First-principles data

- ordered CdS0.25Te0.75 (space group Pmn2_1, #31): HISS electron effective mass 0.13 m₀
- BaSnN2 (space group P4/nmm, #129): DFT (r2SCAN) calculated minimum direct energy gap 0.413 eV
- InAl4PAs4 (space group R3m, #160), +0.75% uniaxial strain along [0001]: SevenNet-l3i5 (machine-learned potential) E(ε) − E(0) 0.418 meV per atom, uniaxial stress (tension positive) 0.737 GPa
- PdRh2Zn (space group I-4m2, #119): DFT (PBEsol) (remark: without LO-TO splitting) top zone-centre optical mode 243 1/cm
- Mg8Cu2AlZn (space group P422, #89): optB86b-vdW density of states within about 0.4 eV of the Fermi energy 0.367 states/eV per atom
- Cd2Hg2ZnSe5 (space group R3m, #160), +2.4% biaxial strain in the (10-10) plane: BEEF-vdW (remark: without LO-TO splitting) top zone-centre optical mode 191 1/cm
- ZrNb3Pd4Ga4 (space group Cm, #8): PET-OMat-S (machine-learned potential) transverse acoustic velocity v_T in polycrystalline form 2.434 km/s, Debye temperature from elastic constants 321.1 K
- BaSrPdAg (space group Amm2): r2SCAN+SOC atomic volume 31.3 Å³ per atom